Computed values

- amorphous In-Ga-Zn oxide (In:Ga:Zn = 10:1:1), O atom (bonded to 3 In and 1 Ga at 1.86 to 2.32 Å), defect-free, quenched sample 1: HSE06 on r2SCAN geometries (remark: such values missed their lab check; a learned potential made the glass) quadrupole coupling C_Q of ¹⁷O -2.66 MHz
- hydroxylated (101) face of α-cristobalite (SiO₂) bearing 4.9 Q³ silanols per nm², etch step (*O)3Si(SH) + HF(g) + H2O(g) → (*O)2SiF(SH) + *OH + H2O(g) (HF breaking the Si-O back bond, with H2O as the proton's relay), computational cell spanning 1.63 nm² in the surface plane: HSE06-D3(BJ)//r2SCAN+rVV10 with a CCSD(T) cluster correction (remark: r2SCAN+rVV10 missed its lab check on barriers; a better way to the gas may need less) overall barrier (largest rise from any state to a later one, desorption included) 1.73 eV
- amorphous InGaZnO4 of low density (5.53 g/cm³), O atom (bonded to 1 In, 2 Ga and 1 Zn at 1.89 to 2.27 Å), defect-free, quenched sample 5: r2SCAN (remark: such values missed their lab check; a learned potential made the glass) quadrupole coupling C_Q of ¹⁷O 2.98 MHz, field-gradient asymmetry η 0.57
- bare Cu(111) versus methylated amorphous SiO2 (a model of SiOCH), with 2.8 Si-CH3 and 1.4 OH per nm², initial uptake of RuO4 after the inhibitor acetic acid (100 Pa; a layer with a one-molecule gap in each cell wherever it stays, which leaves SiOCH with none), precursor at 10 Pa: transition-state theory on r2SCAN+rVV10 (no better than guessing on published processes) (remark: this method missed its lab check on sticking probabilities; first steps on ideal surfaces, not a film's selectivity; one patch of a glass that a learned potential made; the slab may have a lower form; this approach missed its lab check on selectivity; uptake on Cu(111) is rough; uptake on SiOCH may be too low) log10 of the uptake rate on Cu(111) over that on SiOCH (150 °C) 13.2, log10 of the uptake rate on Cu(111) over that on SiOCH (250 °C) 11.5, log10 of the uptake rate on Cu(111) over that on SiOCH (350 °C) 10.2
- interstitial nitrogen just below the aluminum-terminated (110) surface of Al₃Ta, N in its lowest-energy position at 2.15–4.3 Å depth, 1.4 atoms nm⁻²: rev-vdW-DF2 largest displacement of a host atom 0.15 Å, strain energy of the host lattice 0.33 eV
- amorphous In-Ga-Zn oxide (In:Ga:Zn = 1:4:1), O atom (bonded to 4 Ga at 1.95 to 2.12 Å), defect-free, quenched sample 2: LAK on r2SCAN geometries (remark: such values missed their lab check; a learned potential made the glass) quadrupole coupling C_Q of ¹⁷O 3.00 MHz
- gas-phase dissociation AsMe2(SMe)⁻ → AsMe(SMe) + CH3⁻: ωB97M-V//ωB97X-D3(BJ) (remark: not checked against measurements; the ion is at best metastable) dissociation energy at 0 K 2.30 eV
- beta-gallium oxide in C2/m, Be atom occupying a Ga lattice site (Be(Ga)), tetrahedral Ga site, q = -1, free-carrier scattering neglected, defect concentration 1 × 10²⁰ cm⁻³, lattice parameters b < c < a: r2SCAN + T-matrix and Boltzmann transport (remark: this method missed its lab check on dopants that give free carriers; the defect's scattering is probably a little low; the change in the bonds probably reaches beyond the atoms calculated) lattice thermal conductivity at 300 K (along a) 13.5 W/(m K), lattice thermal conductivity at 300 K (along b) 20.9 W/(m K), lattice thermal conductivity at 300 K (perpendicular to a and b) 17.2 W/(m K)
- GaEt3 adsorbed on Mo(110), with half a layer of O in threefold hollows (2×1), coverage 0.89 per nm², reacted: split into GaC4H10 (on O) and C2H5 (on Mo), 1 Ga-C bond opened: vdW-DF2 (remark: not checked against measurements; other products may be lower) reactive adsorption energy from the gas (negative if exothermic) -1.22 eV
- hexagonal indium nitride, P atom occupying an In lattice site (P(In)), defect charge +2, conc. 1E20 cm-3, temp. 300 K, relaxation-time approx., w/o free-carrier scattering: PBEsol (partly with r2SCAN force constants) + T-matrix and Boltzmann transport (remark: the same calculation in r2SCAN missed its lab check on dopants that give free carriers; the defect's scattering is probably a little low; the host's gap nearly or wholly closes in this functional) phonon frequency (below which 50% of the heat is carried) 1.5 THz, phonon mean free path (below which 50% of the heat is carried) 460 nm
- bond scission of adsorbed CH₃C(C)C(CH)CH₃ that gives CH₃C(C)C(C)CH₃* and H* on ruthenium (0001): r2SCAN+rVV10//rev-vdW-DF2 (remark: the same calculation in rev-vdW-DF2 missed its lab check) activation barrier from the adsorbed reactant 0.31 eV
- oxygen interstitial near the heterointerface of an amorphous SiO₂ film on amorphous InGaZnO₄, layer: amorphous InGaZnO₄, distance from interface 2: 3.0 Å, bonded atoms: 1 In + 1 O (charge +1), 3 In (charge -2): r2SCAN (remark: one site in one model; the glass itself may hold the carrier; includes a wider rearrangement of the stack; not converged with the cell's size; its depth differs with its charge; the same calculation in HSE06 missed its lab check) transition level above valence band of amorphous InGaZnO4 (0/-2) 1.31 eV